α-cristobalite SiO2(101) with 4.9 Q³ silanols/nm², Si atom (in Cl2HO3Si; bonded to O and 2 Cl, and to O of the surface) of the adsorbed product of the step O-SiHCl2* + O3 → O-SiCl2(OOOH)* (earlier: SiHCl3 binds at O-H and loses Cl as HCl), 0.61 nm⁻² coverage by PBEsol ΔSCF on r2SCAN+rVV10 geometries (remark: its lab check passed, but had no case like this; the product may have lower forms) → EB(Si 2p3/2) (adsorbate-free surface E_vac = 0, calibrated to one experimental line) 108.88 eV, ΔEB(Si 2p3/2) relative to the substrate line 0.48 eV
clean p(2×2)-reconstructed Si0.5Ge0.5(100) surface with asymmetric dimers, surface Si atom (bonded to 2 Si and Ge, and to O of the adsorbate; 0.7 Å below the adsorbate-free surface's top heavy atom) beside intact adsorbed EtOH, 0.82 nm⁻² coverage by HSE06 ΔSCF on r2SCAN+rVV10 geometries (remark: one random arrangement of the alloy) → EB(Si 2p3/2) (adsorbate-free surface E_vac = 0, calibrated to one experimental line) 105.10 eV, ΔEB(Si 2p3/2) relative to the substrate line 0.88 eV
clean NiSi(010) surface (indexed in Pnma with b as the shortest axis), surface Si atom (bonded to 4 Ni and Si, and to Al of the adsorbate; 0.2 Å above the adsorbate-free surface's top heavy atom) beside intact adsorbed AlMeCl2, 0.89 nm⁻² coverage by PBEsol ΔSCF on r2SCAN+rVV10 geometries (remark: its lab check passed, but had no case like this; the thin slab distorts; the surface is metastable, as it has a lower form; at best metastable, as a reacted form is lower) → binding energy of the Si 2p3/2 photoemission line (zero at the Fermi level, calibrated using one measured line) 99.11 eV, ΔEB(Si 2p3/2) relative to the substrate line -0.65 eV
H-covered Si(100)-p(2×1) with all dimers doubly occupied (one H per dimer Si), surface Si atom (bonded to 2 Si, and to O and Cl of the adsorbate; 0.6 Å above the adsorbate-free surface's top heavy atom) beside intact adsorbed MoOCl4, 0.85 nm⁻² coverage by PBEsol ΔSCF on r2SCAN+rVV10 geometries (remark: its lab check passed, but had no case like this; partly dissociated, with a bond stretched by over 18%; at best metastable, as a reacted form is lower; a bond of the surface opens) → EB(Si 2p3/2) (adsorbate-free surface E_vac = 0, calibrated to one experimental line) 105.68 eV, ΔEB(Si 2p3/2) relative to the substrate line 1.69 eV